Calculated properties

compound  space group  case  theory  remark  result
α-quartz germanium dioxide  P3_121, trigonal  defect pair of a Ge vacancy and a Hf-on-Ge substitution, charge -1, spin 1/2, about C1 symmetry, nucleus: Hf with 6 O at 1.97 to 2.57 Å, part of the defect, 2.57 Å from the atom with the most spin  DD-PBE0 on HSE06 geometries  -  ∫(ρ↑ − ρ↓) dV over the atom's Voronoi cell -0.004 electrons
Cl dissociation step Mo((CH3)3CN)2Cl2* → Mo((CH3)3CN)2Cl* + Cl* on molybdenum(110) at an O precoverage of 11.4 nm⁻²  -  1.75 nm² cell  optB88-vdW//rev-vdW-DF2  the same calculation in rev-vdW-DF2 missed its lab check on clean surfaces' barriers; the layer rearranges into a higher form than its reference, and a lower one may exist; it may split as it lands; the layer has a lower arrangement that the search missed; the barrier may be too high, as the path starts above the reactants' lowest state  activation barrier relative to the adsorbed reactant 0.71 eV